Simulation summary

Q: What does r2SCAN give for cubic gallium antimonide?
A: The net magnetization is 0.00 μ_B/atom.

Task: estimate the PBEsol result for MgIn (space group P4/mmm).
Answer: crystallographic density Dx 5.14 g/cm³, E_compound − E_competing phases -12 meV per atom and electronic DOS g(EF) 0.38 per eV per atom